Computed values

crystal  symmetry  method  result
Sc1 Zn6 Zr1  P-6m2  r2SCAN meta-GGA  ΔE_f -0.3 eV/atom
Hf1 Li2 S1 Se2  Immm  r2SCAN meta-GGA  S quadrupolar coupling constant C_Q (absolute value) 6.68 MHz; S NQR frequency ν_NQR (highest line) 3.34 MHz
As1 F6 K2 Tl1  P1  r2SCAN meta-GGA  average net Bader charge per K atom 0.90 e; average net Bader charge per Tl atom 0.82 e; average net Bader charge per As atom 2.03 e; average net Bader charge per F atom -0.77 e
Co1 Dy2 Ge2  C2/m  r2SCAN meta-GGA  elastic constant C46 2.2 GPa
In1 S1 Te1  P21/c  HSE06 hybrid DFT  computed direct band gap 1.04 eV; bandgap calculated with spin–orbit coupling (SOC) 0.48 eV; computed minimum direct band gap with spin-orbit coupling 1.03 eV
Fe1 Mg30 Mn1 O32  P4/mmm  r2SCAN+U  net spin moment 0.0 μ_B/atom
Al2 Au2 Mg1 Sr1  P-3m1  r2SCAN meta-GGA  ⟨V_Bader⟩(Sr) 20.5 Å^3; ⟨V_Bader⟩(Mg) 5.9 Å^3; ⟨V_Bader⟩(Au) 38.4 Å^3; ⟨V_Bader⟩(Al) 13.5 Å^3
Nb2SeSBr2  Imm2  r2SCAN meta-GGA  zz component of the Se electric-field-gradient tensor in its principal axis system -1.68 ×10²¹ V/m²; asymmetry parameter of the electric field gradient at Se 0.98; zz component of the S electric-field-gradient tensor in its principal axis system -2.66 ×10²¹ V/m²; asymmetry parameter of the electric field gradient at S 0.01; S quadrupolar coupling constant C_Q (absolute value) 4.46 MHz; S NQR frequency ν_NQR (highest line) 2.23 MHz